gas-phase reaction MoOF4 + Si(OH)(CH3)(OSiH3)2 → MoO(OSi(CH3)(OSiH3)2)F3 + HF, second reactant: a molecular model of a silanol beside a methyl; surface modeled: a low-k organosilicate by ωB97X-D3(BJ) (remark: the new group bends back onto the metal, which a surface may not allow) -> reaction entropy at 298 K and 1 bar -56.8 J/(mol K), zero-point contribution to the reaction enthalpy -3.1 kJ/mol
ZrB2 (P6/mmm), Cu migration by the vacancy mechanism, on Zr's site, paired with a vacancy of Zr by RPBE on r²SCAN geometries (remark: not checked against measurements; an upper bound; activation energies built on it missed their lab check) -> migration barrier (within the (001) plane) 4.04 eV, top of the highest hop in which the guest moves (above the lowest guest-vacancy pair) 0.19 eV
gas-phase reaction GaCp + H2O → Ga(OH) + CpH by ωB97M-V//PBE0-D3(BJ) (remark: not checked against measurements) -> reaction enthalpy at 298 K 46.2 kJ/mol, Gibbs energy of reaction at 298 K and 1 bar 38 kJ/mol, Gibbs energy of reaction at 500 K and 1 bar 32 kJ/mol, Gibbs energy of reaction at 700 K and 1 bar 27 kJ/mol
zincblende GaP, Ta substitutional on Ga (TaGa), neutral, 2 unpaired electrons, 1e20 defects/cm³ by PBEsol (partly with r²SCAN force constants) + T-matrix and Boltzmann transport (remark: the same calculation in r2SCAN missed its lab check; leaves out scattering by the defect's spin or reorientation; from a small supercell, whose images affect the defect strongly) -> lattice thermal conductivity at 300 K (with only the defect's mass change) 36.1 W/(m K), lattice thermal conductivity at 300 K (with only the defect's force-constant change) 56.7 W/(m K)
bare (100)-oriented Si surface reconstructed into a p(2×2) pattern of tilted dimers, reaction PCl3 → PCl2* + Cl*, 1.18 nm² cell, gas at 10 Pa by transition-state theory on r²SCAN+rVV10 (remark: this method missed its lab check on sticking probabilities; an upper limit; no saddle was found) -> log10 of the net rate per site in s⁻¹, ignoring competing reactions (150 °C) 4.3, log10 of the net rate per site in s⁻¹, ignoring competing reactions (250 °C) 4.3, log10 of the net rate per site in s⁻¹, ignoring competing reactions (350 °C) 4.3, log10 of the net rate per site in s⁻¹, ignoring competing reactions (450 °C) 4.2
Cu (Fm$\bar{3}$m), Zn_Cu at the ISF on the (111) plane by r2SCAN (remark: this method missed its lab check) -> change in the fault energy per 1% of sites (estimated for a dilute random solution) -2.0 mJ/m²
fragmentation of SiHOCH(CH$_2$N(CH$_3$)$_2$)(CH$_3$) adsorbed on Ni(111) into the surface species SiH and 1-(dimethylamino)propan-2-olate, dmap: 1-dimethylamino-2-propoxide by optB88-vdW//rev-vdW-DF2 (remark: not checked against measurements) -> reaction energy (each species adsorbed separately) 0.20 eV
Al(C$_2$H$_5$)$_2$I(ads) → Al(C$_2$H$_5$)I(ads) + C$_2$H$_5$(ads) on Al-terminated theta-CuAl$_2$(001) by harmonic transition-state theory on optB88-vdW//rev-vdW-DF2 (remark: the same calculation in rev-vdW-DF2 missed its lab check on barriers) -> log10 of the forward rate constant in s⁻¹ (200 °C) 8.1, log10 of the forward rate constant in s⁻¹ (300 °C) 8.8, log10 of the forward rate constant in s⁻¹ (400 °C) 9.2, log10 of the backward rate constant in s⁻¹ (300 °C, per site at unit coverages) 6.9, log10 of the reaction probability per collision from the gas (300 °C) 0.0
amorphous In-Zn mixed oxide with a molar In-to-Zn ratio of 1:2, O atom (bonded to 3 Zn; 3.24 Å from the defect) at an O vacancy holding two H (charge +2; as one H on metal and a hydroxyl; the missing O was bonded to 2 In and 2 Zn; nearest metals Zn at 2.0 Å, In at 2.1 Å, In at 2.6 Å, Zn at 3.0 Å and Zn at 3.0 Å) by r2SCAN (remark: not checked against measurements; a learned potential made the glass; without the cell's charged background, about 0.2 eV higher per unit of positive charge; with the core hole its sign may differ) -> initial-state O 1s binding-energy shift (relative to its element's mean in the defect-free film) -0.61 eV, initial-state O 1s binding-energy shift (relative to the same atom without the defect) -0.02 eV
amorphous mixed oxide of indium, gallium and zinc in the atomic proportions 1:3:6, O atom (bonded to 1 Ga and 3 Zn; 2.52 Å from the defect) at an O vacancy holding one H (charge -1; as H on metal; the missing O was bonded to 1 Ga and 3 Zn; nearest metals Zn at 1.4 Å, Zn at 1.4 Å, Zn at 1.6 Å, Zn at 3.4 Å and Zn at 3.4 Å) by r2SCAN (remark: such values missed their lab check; a learned potential made the glass; metals trap two of the electrons, and in HSE06 such forms are almost never as stable as charge +1; the sign means little, as η is near 1) -> quadrupole coupling C_Q of ¹⁷O 3.31 MHz, field-gradient asymmetry η 0.97
amorphous indium zinc oxide (1:3 In:Zn) with one O replaced by N, mean over sites by HSE06 (remark: a learned potential made the glass; not checked against measurements, and a related check on crystals missed; the sites that gave a value needn't be typical) -> reaction energy of filling the O vacancy (negative if favourable) (from ½N2, charge 0 when empty and -1 when filled, Fermi level at the conduction band minimum) 0.58 eV, reaction energy of filling the O vacancy (negative if favourable) (from ½N2, charge +2 when empty and -1 when filled, Fermi level at the conduction band minimum) 0.98 eV
gas-phase dissociative electron attachment e⁻ + Cu(nacnac)(NH3) → Cu(NH3)⁻ + nacnac, nacnac: N,N'-dimethyl-2,4-pentanediiminato by r²SCAN-D4//ωB97X-D3(BJ) (remark: not checked against measurements) -> thermochemical threshold energy at 0 K 3.44 eV
amorphous Si$_{40}$O$_{40}$N$_{18}$C$_{10}$H$_{14}$ cell representing SiOCN with 11 at.% H, reaction Si-N + HF → Si-F + H-N of one molecule with one Si-N bond, at one 1.73 Å bond picked for a low transition state, with the attacked Si bonded to 2 O, 1 N and 1 C, and the leaving N to 3 Si at angles of 107° and 135° to the bond by PBE0-D3(BJ) on r²SCAN+rVV10 geometries (remark: the same calculation in r2SCAN+rVV10 missed its lab check on reaction energies; the glass is a bond-switching model; the attacked bond doesn't fully break) -> reaction energy (from the free gas and the empty glass, negative if favourable) -0.12 eV
GaAs:Si (F-43m, N_Si = 8.1×10²⁰ cm⁻³, 3.7% of As sites), periodic array of neutral dopants, at the undoped r2SCAN lattice, no spin-orbit coupling by LAK on r²SCAN geometries (remark: the same calculation in HSE06 missed its lab check) -> rise of the absorption edge (undoped host with as many holes in rigid bands) 0.454 eV, optical effective mass (undoped host with as many holes in rigid bands) 0.431 m_e, unscreened plasma energy (undoped host with as many holes in rigid bands) 1.61 eV
solution-phase reaction HF + SiH$_2$(OH)(OSiH$_3$) → SiH$_2$F(OH) + SiH$_3$(OH) (solvent: water), undissociated molecules at 1 mol/L in pure water, no explicit solvent by ωB97M-V/C-PCM//B3LYP-D4 (remark: checked against only a few measurements) -> Gibbs energy of reaction at 25 °C -25.6 kJ/mol
Ne + Co system (two neutral atoms in free space), lowest electronic state found, head-on collision, by centre-of-mass energy by scalar-relativistic CCSD(T) (remark: not checked against measurements) -> distance of closest approach (at 10 eV) 1.309 Å, distance of closest approach (at 30 eV) 1.076 Å, distance of closest approach (at 100 eV) 0.821 Å, distance of closest approach (at 300 eV) 0.594 Å, distance of closest approach (at 1000 eV) 0.4059 Å, distance of closest approach (at 3000 eV) 0.2613 Å